Computed values

Within r2SCAN+rVV10, an unsupported 8-cation-layer (100) slab cleaved from ferroelectric o-ZrO<sub>2</sub> (Pca21) (P ∥ c, 2 H<sub>2</sub>O(ads) per face, 26 Å² cell) (remark: not checked against measurements) is found to have a deviation of the cation interplanar spacing d_1,2 from its bulk value (planes indexed from the surface, averaged over the two film surfaces) of 0.9 %, a deviation of the cation interplanar spacing d_2,3 from its bulk value (planes indexed from the surface, averaged over the two film surfaces) of 0.1 %, a deviation of the cation interplanar spacing d_3,4 from its bulk value (planes indexed from the surface, averaged over the two film surfaces) of 0.1 % and a deviation of the cation interplanar spacing d_4,5 from its bulk value (planes indexed from the surface, averaged over the two film surfaces) of 0.1 %.